Calculated properties

Ni2Si3 (space group P63/mmc), Pt substituting for Ni, 1 in 12; r2SCAN meta-GGA; lattice parameter a: 3.677 Å; lattice parameter c: 11.18 Å; average nearest-neighbor distance at the 8-coordinate dopant site: 2.479 Å; relative variation of the volume per atom: 2.041 %
Sn4Ge9Si3 (space group P1), In substituting for Ge (site 7 of 9), 1 in 18; r2SCAN meta-GGA; lattice parameter a: 4.089 Å; lattice parameter b: 7.231 Å; lattice parameter c: 14.31 Å; average nearest-neighbor distance at the 4-coordinate dopant site: 2.648 Å; relative variation of the volume per atom: 1.275 %